DFT results

With DD-r²SCAN, we obtain for the Sc_Mg–V_Mg complex in magnesium oxide (in its lowest form at each charge) (remark: the supercell may bias an open shell's anisotropy; not checked against measurements) a lowest (most negative or least positive) strain derivative of the formation energy among defect orientations, (001) biaxial tension, charge state +1, Fermi level at the valence band maximum of -111 meV/%, a largest (most positive) strain derivative of the formation energy among defect orientations, (001) biaxial tension, charge state +1, Fermi level at the valence band maximum of -79 meV/%, a strain sensitivity of the defect formation energy under [110] uniaxial tensile stress, signed minimum over orientations (q = +1, Fermi level at VBM) of -52 meV/% and a maximum strain derivative of the defect formation energy over orientations, uniaxial tension along [110], charge state +1, Fermi level at the VBM of -25 meV/%. Calculations on Cr on Ge's site in rutile GeO2 (P42/mnm) (in its lowest form at each charge) with r2SCAN (remark: the supercell may bias an open shell's anisotropy; not checked against measurements) yield a gradient of formation energy against tensile biaxial strain, (001) plane, charge -1, p-type limit (EF at VBM) of -46 meV/% and a first derivative of the defect formation energy with respect to tensile strain, [100] uniaxial stress, q = -1, Fermi level pinned at the top of the valence band of -12 meV/%. Calculations on the As_Si–V_Si complex in alpha-quartz silica (P3₂21) (in its lowest form at each charge) with r2SCAN (remark: the supercell may bias an open shell's anisotropy; depends on the cell's size; not checked against measurements) yield a rate of change of formation energy with (001) in-plane biaxial tensile strain at charge 0 of -69 meV/%, a minimum ∂E_form/∂ε over orientations, uniaxial tension along [100] with lateral relaxation, charge state 0 of -92 meV/% and a maximum ∂E_form/∂ε over orientations, uniaxial tension along [100] with lateral relaxation, charge state 0 of 38 meV/%. Calculations on the Ga_Sn–Ta_Sn complex in rutile tin dioxide (P4₂/mnm) (in its lowest form at each charge) with HSE06 (remark: the supercell may bias an open shell's anisotropy; not checked against measurements) yield a gradient of formation energy against tensile biaxial strain, (001) plane, charge +1, p-type limit (EF at VBM) of 57 meV/% and a first derivative of the defect formation energy with respect to tensile strain, [100] uniaxial stress, q = +1, Fermi level pinned at the top of the valence band of 12 meV/%. Calculations on the N_O–N_O complex in HZO (Pc) (an ordered alloy, in its lowest form at each charge) with r2SCAN (remark: the supercell may bias an open shell's anisotropy; not checked against measurements) yield a gradient of formation energy against tensile biaxial strain, (001) plane, charge +1, p-type limit (EF at VBM) of -61 meV/% and a first derivative of the defect formation energy with respect to tensile strain, [100] uniaxial stress, q = +1, Fermi level pinned at the top of the valence band of 18 meV/%. Calculations on the La_Al–La_Al complex in corundum (aluminum oxide) (in its lowest form at each charge) with r2SCAN (remark: the supercell may bias an open shell's anisotropy; not checked against measurements) yield a gradient of formation energy against tensile biaxial strain, (001) plane, charge -1, p-type limit (EF at VBM) of -1324 meV/%, a strain sensitivity of the defect formation energy under [100] uniaxial tensile stress, signed minimum over orientations (q = -1, Fermi level at VBM) of -517 meV/% and a maximum strain derivative of the defect formation energy over orientations, uniaxial tension along [100], charge state -1, Fermi level at the VBM of -427 meV/%. With DD-r²SCAN, we obtain for the C_O–Sr_Zr complex in monoclinic zirconium dioxide (in its lowest form at each charge) (remark: the supercell may bias an open shell's anisotropy; not checked against measurements) a gradient of formation energy against tensile biaxial strain, (001) plane, charge -1, p-type limit (EF at VBM) of -399 meV/% and a first derivative of the defect formation energy with respect to tensile strain, [100] uniaxial stress, q = -1, Fermi level pinned at the top of the valence band of -194 meV/%. Calculations on the Li_Ga–Zr_Ga complex in monoclinic gallium(III) oxide (in its lowest form at each charge) with HSE06 (remark: the supercell may bias an open shell's anisotropy; not checked against measurements) yield a rate of change of formation energy with (001) in-plane biaxial tensile strain at charge 0 of -193 meV/% and a strain derivative of the defect formation energy under uniaxial tension along [100], charge state 0 of -65 meV/%.